Computed values

We ran N12 on the (010) surface of MnCoAlB2 in Amm2 (10.1 Å film) and found that its work function is 4.55 eV. When a (110)-cut slab of V₂Ga (approximately 11 Å thick, with Al on the outermost Ga sites) is calculated with PBEsol, the work function is 4.77 eV. We ran HSE06 on Mn₂Fe₃Pd (010) in C2/m (5.3 Å slab) (remark: doubtful) and found that its work function is 3.97 eV. When the (11-20) surface of BaGdO2 in R-3m (5.3 Å film) is calculated with PBEsol, the work function is 2.43 eV.